Simulation summary

Formula & Space group & System & Theory & Distance of its best site from the core's centre (charge +3) [Å] & Excess Voronoi volume of its best site in the clean core (charge +3) [%] \\
\hline
GaN & #186 & interstitial N at the threading mixed (a+c) dislocation, b = 1/3⟨11-23⟩, line direction [0001], slip plane (1$\bar{1}$00), lowest-energy core found, one defect every 10.4 Å along the line & r2SCAN & 2.8 & 8.0 \\